| formula | space group | case | method | remark | result |
|---|---|---|---|---|---|
| trigonal Cd3ZnS2Te2(11-20) | P3m1 | 8.5 Å thick | N12-SX | - | calculated smallest direct gap 2.478 eV |
| hexagonal LiBaSb | P6_3/mmc | neutral Sb monovacancy, 24-atom host supercell, chemical potentials taken from the elemental phases | hybrid DFT (HSE06) | doubtful: it includes the strain energy of another functional's geometry | defect formation energy 4.27 eV |
| monoclinic K2SCl6 | C2/m | - | hybrid DFT (HSE06) | - | calculated band gap 2.91 eV |
| monoclinic Sr2Cu2HfSe5(010) | C2/m | 6.0 Å thick | PET-OMat-S (machine-learned potential) | - | surface energy 0.60 J/m2 |
| tetragonal UCuC2(100) | P4/nmm | 5.2 Å thick | DFT (r2SCAN) | doubtful: it includes the strain energy of another functional's geometry | surface energy 2.10 J/m2 |
| cubic Li8S3O | Pm-3m | - | DFT (PBEsol) | - | volume 13.2 Å³/atom |
| orthorhombic CaMgCu(100) | Pbcm | 17.1 Å thick | DFT (PBEsol) | - | mean distance to the nearest neighbour 2.813 Å; distance between the film's outermost nuclei 15.27 Å; shortest distance between two atoms 2.705 Å |
| rhombohedral RbHS (rubidium bisulfide) | R3m | (11-20) surface plane, 7.7 Å thick | HSE12s | - | calculated band gap 3.78 eV |